1. diamond cubic Si (Fd-3m), Zn on Si's site next to interstitial Fe, charge -1, spin 3/2, about C3v symmetry, nucleus: Si with 4 Si at 2.35 to 2.39 Å and 1 Fe at 2.80 Å, 2.8 Å from the atom with the most spin, mean of 3 alike: hybrid DFT (HSE06) (remark: the isotropic part lacks core polarization) isotropic hyperfine interaction with the ²⁹Si nucleus -6.50 MHz, anisotropic ²⁹Si hyperfine constant b (A∥ = a + 2b) 0.85 MHz
2. 4H-SiC (P6₃mc), Al_Si–Hᵢ, 4H polytype, charge -1, spin 1/2, on the quasi-cubic site of Si, about Cs symmetry, nucleus: Si with 4 C at 1.88 to 1.89 Å, 3.98 Å from the atom with the most spin: PBEsol on HSE06 geometries (remark: this charge is never the stable one; the isotropic part lacks core polarization) isotropic hyperfine interaction with the ²⁹Si nucleus -31.9 MHz, anisotropic ²⁹Si hyperfine constant b (A∥ = a + 2b) -2.82 MHz
3. beta-Si₃N₄ (P6₃/m), As_N defect, charge +1, spin 1/2, on the N site with 3 Si at a mean 1.73 Å, about C3h symmetry, nucleus: Si with 3 N at 1.70 to 1.71 Å and 1 As at 2.18 Å, 2.18 Å from the atom with the most spin, mean of 3 alike: PBEsol on HSE06 geometries (remark: this charge is never the stable one; the isotropic part lacks core polarization) isotropic hyperfine interaction with the ²⁹Si nucleus 14.2 MHz, anisotropic ²⁹Si hyperfine constant b (A∥ = a + 2b) 0.71 MHz
4. alpha-quartz SiO₂, C_Si–C_Si, charge +1, spin 1/2, about C1 symmetry, nucleus: Si with 4 O at 1.61 Å, 4.11 Å from the atom with the most spin: PBEsol on HSE06 geometries (remark: the isotropic part lacks core polarization) isotropic hyperfine interaction with the ²⁹Si nucleus -1.58 MHz, anisotropic ²⁹Si hyperfine constant b (A∥ = a + 2b) -0.50 MHz